Computed values

Crystal & Symmetry & Case & Method & Result & measured \\
\hline
Y12Ni6Pb & Im-3 & (110) surface, no spin & PBEsol & electron work function 3.51 eV & - \\
Ba$_{2}$BN$_{2}$Br & R-3m & - & HSE06 & computed E$_{g}$ 3.30 eV & - \\
cubic K$_{2}$CsSb & - & - & r²SCAN+rVV10 & atomic volume 39.0 Å³ per atom & - \\
RuSr$_{3}$O$_{6}$ (001) & P2$_{1}$/c & - & r2SCAN & E$_{surf}$ 0.83 J/m² & - \\
Fe$_{2}$KGeN & Cmcm & - & r2SCAN & atomic volume 16.0 Å³ per atom & - \\
BaSrMgTeO6 & P4/nmm & - & r2SCAN & ΔE$_{f}$ -2.53 eV/atom & - \\
PtLaSi$_{2}$ & Cmcm & - & r2SCAN & computed E$_{g}$ 0.00 eV & - \\
alpha-Li$_{2}$O & - & - & r2SCAN & bulk modulus K 87 GPa & bulk modulus = 90 GPa (anti-fluorite) \\
CaNi2P4 & Fddd & u: 8.5, double counting: fixed, bands: r2scan, kelvin: 600 & r²SCAN+DMFT at 600 K with U = 8.5 eV and a fixed double counting, paramagnetic & E$_{g}$ (DMFT, paramagnetic) 0.0 eV; DMFT mass enhancement 1/Z 1.14 & - \\
TaMgLaCaO$_{6}$ (010) & Pc & - & r2SCAN & E$_{surf}$ 1.35 J/m² & - \\
Sn$_{5}$Se$_{7}$ & C2/m & - & HSE06 & computed E$_{g}$ 0.00 eV & - \\
Si$_{2}$BP & I-42d & - & HSE06, without spin-orbit coupling & computed band-gap energy (E$_{g}$) in the PV cell 0.94 eV & - \\
Ba$_{2}$PCl & R-3m & - & HSE06 & computed E$_{g}$ 1.90 eV & - \\
Tl3PaF8 & Pm-3m & - & r2SCAN & shear modulus 16 GPa; Young's modulus E 43 GPa & - \\
half-Heusler LiMgP & F-43m & - & r²SCAN+rVV10 & bulk modulus K 58 GPa & - \\
NaAlTiO4 & Pmc21 & - & HSE06 & computed E$_{g}$ 3.91 eV & - \\